{"formula": "4H-SiC", "case": "point defect Rh(Si), 4H polytype, charge -1, spin 1, on the hexagonal site of Si, about Cs symmetry, nucleus: Si with 4 C at 1.84 to 1.90 Å, 3.1 Å from the atom with the most spin, mean of 2 alike", "xc": "r2SCAN on HSE06 geometries", "remark": "the ground state is unsure; the isotropic part lacks core polarization", "isotropic ²⁹Si hyperfine coupling a [MHz]": -11.8, "axial ²⁹Si hyperfine coupling b (A∥ = a + 2b) [MHz]": -0.61}
{"formula": "β-Si₃N₄", "case": "Hf(Si)-Si(N) associate, charge -2, spin 1/2, on the N site with 3 Si at a mean 1.74 Å, about C1 symmetry, nucleus: Si with 3 N at 1.78 to 1.83 Å and 1 Si at 2.39 Å, 2.39 Å from the atom with the most spin", "xc": "HSE06", "remark": "the isotropic part lacks core polarization", "isotropic ²⁹Si hyperfine coupling a [MHz]": 15.4, "axial ²⁹Si hyperfine coupling b (A∥ = a + 2b) [MHz]": -14.5}